Computed values

According to OFR2, Ti2Co3NiSiGe3 (P1, triclinic) (uniaxially strained by +2% along [100]) has a density of states within about 0.2 eV of the Fermi level of 0.773 states/eV per atom. According to PET-OMAD-S (machine-learned potential), Sc2InGa2N5 (I4mm, tetragonal) has a volume of 11 Å³/atom. At the PBEsol level, Mn2CoMg (F-43m) (remark: not the ground state) shows a lowest optical phonon at the zone centre (negative if imaginary) of 136.8 cm⁻¹. At the BEEF-vdW level, Mo2FePt9 (P4/mmm, tetragonal) shows a calculated band gap of 0.0 eV. At the vdW-DF level, AgCu7 (Fm-3m) shows a calculated band gap of 0.0 eV. At the PBEsol level, Hf2W (C2/m, monoclinic) shows a density of states within about 0.2 eV of the Fermi level of 0.922 states/eV per atom, a shear modulus (Hill average) of 70.35 GPa, a Young's modulus (Hill average) of 182.1 GPa, a Poisson's ratio (Hill average) of 0.294, a longitudinal speed of sound in a polycrystal of 3.935 km/s and a transverse speed of sound in a polycrystal of 2.125 km/s. According to MACE-MPA-0+D3(BJ) (machine-learned potential), CuAgSc2S3Te (Cm, monoclinic) has a lowest optical phonon at the zone centre (negative if imaginary) of 28.27 cm⁻¹. At the r²SCAN-L level, Sc3Au2Al4 (C2/m) (remark: doubtful: it includes the strain energy of another functional's geometry) shows a formation energy of -0.6 eV/atom.